Simulation summary

* hydroxylated (101) face of α-cristobalite SiO2 with 4.9 OH nm⁻² present as single silanols, band of the Si-O stretch of OH bonded to Si (mixed with the motion of the slab's own bonds; bend of OH bonded to Si; the lower in wavenumber of 2 such; one mode per cell) at the reacting site after the step O-HfI3* + H → O-HfI2* + HI (earlier: HfI4 binds at O-H and loses I as HI), 1.6 nm² cell: PBEsol (remark: not checked against measurements; the product may have lower forms; less sure, as it couples to atoms that were held) IR intensity per cell from the dynamic dipole normal to the surface 24 km/mol